Calculated properties

Calculations on gaseous Ru(CO)3(thf) (name: tricarbonyl(tetrahydrofuran)ruthenium) with ωB97X-D3(BJ) yield a max. bond angle C-Ru-O of 171 °.
Calculations on gaseous Ru(CO)3(thf)⁺ (doublet, cation of: tricarbonyl(tetrahydrofuran)ruthenium) with ωB97X-D3(BJ) yield a max. bond angle C-Ru-O of 180 °.